DFT results

crystal; symmetry; case; method; result
H6AlO4Cl; C2/c, #15; S substituting for Cl, site fraction 1/4; GGA-PBEsol; substitution energy 3.26 eV
GeSb2Se2Te2; R3m, #160; isolated sheet, 1-layer slab; rev-vdW-DF2; energy of formation -0.13 eV per atom
InGa3S4; P3m1, #156; neutral Ga vacancy (site 2 of 3), calculated in a cell of 32 atoms; HSE; "calculated widest gap near the Fermi level 1.242 eV; calculated gap between filled and empty levels 0.000 eV; net spin moment of the cell 0.977 μB; largest spin moment on one atom 0.097 μB"
sinoite (disilicon dinitride oxide); -; (0 1 0)-oriented surface, d_slab = 5.5 Å; MACE-MPA-0+D3(BJ) (machine-learned potential); surface energy 2.20 J/m²